Calculated properties

the study of doping limits (r²SCAN, against HSE06's band edges) predicts that RuSi2 [#64] has a VBM-referenced Fermi energy at the hole-doping limit of -0.69 eV and an upper limit of the Fermi level under n-type doping, measured down from the CBM of 0.13 eV.

the study of doping limits (r²SCAN, against HSE06's band edges) predicts that SrMg2P2 [P-3m1] has a VBM-referenced Fermi energy at the hole-doping limit of -0.02 eV, an upper limit of the Fermi level under n-type doping, measured down from the CBM of -0.54 eV and a larger of the doping-limit offsets E_C − E_lim(n) and E_lim(p) − E_V of -0.02 eV.

the study of doping limits (r²SCAN, against HSE06's band edges) predicts that Zn4PS2Br [I-4] has a VBM-referenced Fermi energy at the hole-doping limit of 1.18 eV, an upper limit of the Fermi level under n-type doping, measured down from the CBM of 1.19 eV and a lower of the n-type and p-type doping limits of 1.18 eV.

the study of doping limits (r²SCAN, against HSE06's band edges) gives InAlO3 [#62] a VBM-referenced Fermi energy at the hole-doping limit of 1.13 eV and an upper limit of the Fermi level under n-type doping, measured down from the CBM of -0.28 eV.

the study of doping limits (r²SCAN+rVV10, against HSE06's band edges) gives ZnSnN2 [P-4m2] a VBM-referenced Fermi energy at the hole-doping limit of 0.83 eV and an upper limit of the Fermi level under n-type doping, measured down from the CBM of -1.16 eV.

the study of doping limits (r²SCAN+rVV10, against HSE06's band edges) predicts that BaCu2SnSe4 [Ama2] has a VBM-referenced Fermi energy at the hole-doping limit of 0.20 eV and an upper limit of the Fermi level under n-type doping, measured down from the CBM of 0.51 eV.

the study of doping limits (r²SCAN+rVV10, against HSE06's band edges) gives BiCu6Mg4SbO12 [P-31m] a VBM-referenced Fermi energy at the hole-doping limit of -0.11 eV.

the study of doping limits (r²SCAN+rVV10, against HSE06's band edges) predicts that KGaSe2 [#140] has a VBM-referenced Fermi energy at the hole-doping limit of -0.54 eV, an upper limit of the Fermi level under n-type doping, measured down from the CBM of 0.79 eV and a larger of the doping-limit offsets E_C − E_lim(n) and E_lim(p) − E_V of 0.79 eV.

the study of doping limits (r²SCAN+rVV10, against HSE06's band edges) gives Mg15OsBr6Cl26 [#166] a VBM-referenced Fermi energy at the hole-doping limit of -1.35 eV and an upper limit of the Fermi level under n-type doping, measured down from the CBM of 3.53 eV.

the study of doping limits (r²SCAN, against HSE06's band edges) predicts that Li6CdGe3Te2S8 [C2] has a VBM-referenced Fermi energy at the hole-doping limit of 1.20 eV, an upper limit of the Fermi level under n-type doping, measured down from the CBM of 1.28 eV and a lower of the n-type and p-type doping limits of 1.20 eV.

the study of doping limits (r²SCAN+rVV10, against HSE06's band edges) predicts that CsScTe2 [P63/mmc] has a VBM-referenced Fermi energy at the hole-doping limit of -0.69 eV and an upper limit of the Fermi level under n-type doping, measured down from the CBM of -0.51 eV.

the study of doping limits (r²SCAN, against HSE06's band edges) predicts that GeSi [#187] has a VBM-referenced Fermi energy at the hole-doping limit of -1.72 eV and an upper limit of the Fermi level under n-type doping, measured down from the CBM of -0.68 eV.

the study of doping limits (r²SCAN+rVV10, against HSE06's band edges) predicts that Rb2ZnSe2 [Ibam] has a VBM-referenced Fermi energy at the hole-doping limit of -0.08 eV and an upper limit of the Fermi level under n-type doping, measured down from the CBM of 0.38 eV.

the study of doping limits (r²SCAN, against HSE06's band edges) predicts that cubic dysprosium digermanate has a VBM-referenced Fermi energy at the hole-doping limit of 1.30 eV and an upper limit of the Fermi level under n-type doping, measured down from the CBM of 0.76 eV.

the study of doping limits (r²SCAN+rVV10, against HSE06's band edges) predicts that SiTeS [#9] has a VBM-referenced Fermi energy at the hole-doping limit of -0.58 eV, an upper limit of the Fermi level under n-type doping, measured down from the CBM of 0.15 eV and a larger of the doping-limit offsets E_C − E_lim(n) and E_lim(p) − E_V of 0.15 eV.

the study of doping limits (r²SCAN, against HSE06's band edges) predicts that SnGeO4 [#65] has a VBM-referenced Fermi energy at the hole-doping limit of 0.89 eV and an upper limit of the Fermi level under n-type doping, measured down from the CBM of -1.82 eV.

the study of doping limits (r²SCAN+rVV10, against HSE06's band edges) gives perovskite calcium hafnium sulfide a VBM-referenced Fermi energy at the hole-doping limit of 0.05 eV and an upper limit of the Fermi level under n-type doping, measured down from the CBM of -0.67 eV.

the study of doping limits (r²SCAN, against HSE06's band edges) predicts that Si5O4Se6 [#82] has a VBM-referenced Fermi energy at the hole-doping limit of -1.15 eV.

the study of doping limits (r²SCAN+rVV10, against HSE06's band edges) gives BeSb2 [C2/c] a VBM-referenced Fermi energy at the hole-doping limit of -0.65 eV and an upper limit of the Fermi level under n-type doping, measured down from the CBM of -0.40 eV.

the study of doping limits (r²SCAN, against HSE06's band edges) gives AgAu6Sc7O14 [#148] a VBM-referenced Fermi energy at the hole-doping limit of -1.34 eV and an upper limit of the Fermi level under n-type doping, measured down from the CBM of 1.95 eV.

the study of doping limits (r²SCAN+rVV10, against HSE06's band edges) predicts that Cu2TeS3 [#9] has a VBM-referenced Fermi energy at the hole-doping limit of -0.02 eV and an upper limit of the Fermi level under n-type doping, measured down from the CBM of 0.80 eV.

the study of doping limits (r²SCAN, against HSE06's band edges) gives K3CaMg5Al3P8 [#1] a VBM-referenced Fermi energy at the hole-doping limit of 0.72 eV, an upper limit of the Fermi level under n-type doping, measured down from the CBM of 0.78 eV and a lower of the n-type and p-type doping limits of 0.72 eV.

the study of doping limits (r²SCAN+rVV10, against HSE06's band edges) predicts that Ga6Te5Se [#189] has a VBM-referenced Fermi energy at the hole-doping limit of -1.09 eV.

the study of doping limits (r²SCAN+rVV10, against HSE06's band edges) gives Mg11ZnSe12 [#156] a VBM-referenced Fermi energy at the hole-doping limit of 0.45 eV, an upper limit of the Fermi level under n-type doping, measured down from the CBM of 0.76 eV and a lower of the n-type and p-type doping limits of 0.45 eV.

the study of doping limits (r²SCAN, against HSE06's band edges) gives zinc gallium oxide spinel a VBM-referenced Fermi energy at the hole-doping limit of 2.04 eV and an upper limit of the Fermi level under n-type doping, measured down from the CBM of -0.48 eV.

the study of doping limits (r²SCAN, against HSE06's band edges) gives RuOsSi3 [Pbcn] a VBM-referenced Fermi energy at the hole-doping limit of 0.18 eV and an upper limit of the Fermi level under n-type doping, measured down from the CBM of 0.11 eV.

the study of doping limits (r²SCAN+rVV10, against HSE06's band edges) gives CdZn3S4 [#31] a VBM-referenced Fermi energy at the hole-doping limit of -0.40 eV and an upper limit of the Fermi level under n-type doping, measured down from the CBM of 0.07 eV.

the study of doping limits (r²SCAN, against HSE06's band edges) gives half-Heusler ZrNiGe [#216] a VBM-referenced Fermi energy at the hole-doping limit of -0.36 eV and an upper limit of the Fermi level under n-type doping, measured down from the CBM of -1.02 eV.

the study of doping limits (r²SCAN+rVV10, against HSE06's band edges) gives BaSrTeSe [#160] a VBM-referenced Fermi energy at the hole-doping limit of -0.38 eV, an upper limit of the Fermi level under n-type doping, measured down from the CBM of -1.48 eV and a larger of the doping-limit offsets E_C − E_lim(n) and E_lim(p) − E_V of -0.38 eV.

the study of doping limits (r²SCAN+rVV10, against HSE06's band edges) predicts that lead metastannate [#148] has a VBM-referenced Fermi energy at the hole-doping limit of 0.78 eV.

the study of doping limits (r²SCAN+rVV10, against HSE06's band edges) gives Mg4TeSe3 [P3m1] a VBM-referenced Fermi energy at the hole-doping limit of -0.10 eV, an upper limit of the Fermi level under n-type doping, measured down from the CBM of -0.52 eV and a larger of the doping-limit offsets E_C − E_lim(n) and E_lim(p) − E_V of -0.10 eV.

the study of doping limits (r²SCAN+rVV10, against HSE06's band edges) predicts that SrCaCuH5 [#40] has a VBM-referenced Fermi energy at the hole-doping limit of 0.86 eV, an upper limit of the Fermi level under n-type doping, measured down from the CBM of 0.47 eV and a lower of the n-type and p-type doping limits of 0.47 eV.